compound, symmetry, system, theory, remark, result, experiment
hexagonal NbCuAg, "P6₃/mmc, #194", -, BLYP, -, density of electronic states g(E) within roughly 0.4 eV on either side of the Fermi level 0.396 states/eV per atom, -
Mg4CdZnO6, P-3m1, -0.8% uniaxial strain along [0001], DFT-r2SCAN, -, phonon thermal conductivity perpendicular to the c-axis at 300 K 11.95 W m-1 K-1, -
orthorhombic GaAl₃N₃P, "Amm2, #38", -, DFT-HSE06, -, volume per atom 12.7 Å³/atom, -
Sc2GeO4, R-3m, -, rVV10, without LO-TO splitting, highest optical phonon frequency at Γ 556 cm^-1, -
cubic CaZrZnGa, "F4̄3m, #216", -, DFT-PBEsol, -, density of electronic states g(E) within roughly 0.2 eV on either side of the Fermi level 0.783 states/eV per atom; Fermi-surface average of v_F 3.297 10⁵ m/s; shear modulus (VRH average) 39.19 GPa; isotropic Young's modulus in the Voigt–Reuss–Hill (VRH) scheme 99.89 GPa; single-crystal elastic constant C11 102.8 GPa; single-crystal elastic constant C12 59.29 GPa, -
monoclinic PbCO₂Cl, "C2/m, #12", "biaxial ε_∥ = +1%, (010) plane", DFT-HSE06, -, computed lowest direct band-gap energy E_dir 4.404 eV, -
tetragonal CsCuC₂, "P4/mmm, #123", -, B3LYP+SOC, -, bulk modulus B 24 GPa, -
orthorhombic Al₃B₂Sb₅, "Imm2, #44", -, DFT-r2SCAN, -, formation energy per atom 0.10 eV atom⁻¹, -
Zr3AgAl3Si2, P-62m, -, PET-OMat-S (machine-learned potential), -, formation energy per atom -0.53 eV atom⁻¹, -
orthorhombic SrHN, "Cmcm, #63", -, CAM-B3LYP, -, computed lowest direct band-gap energy E_dir 5.402 eV, -
trigonal BaPbWO₆, "P312, #149", -, DFT-PBEsol, without LO-TO splitting, highest optical phonon frequency at Γ 749 cm^-1, -
trigonal Hg₄Zn₂S₃Se₃, "P3m1, #156", -, Stillinger-Weber (force field), -, volume per atom 24.8 Å³/atom, -
tetragonal beryllium sulfide, "P4₂/mnm, #136", -, DFT-PBEsol, -, computed energy band gap 3.10 eV, BeS (F-43m): band gap 5.5 eV
Ga3AlNAs3, P3m1, -, DFT-r2SCAN, -, formation energy per atom -0.28 eV atom⁻¹, -
tetragonal Mg₂Rh₄GaSi, "P4/mmm, #123", -, DFT-r2SCAN, -, volume per atom 13.5 Å³/atom, -
orthorhombic Ti₃Nb₂Zn, "Cmmm, #65", at the lattice parameters of Ti₃Mo₂Zn, WC, -, computed energy band gap 0.00 eV, -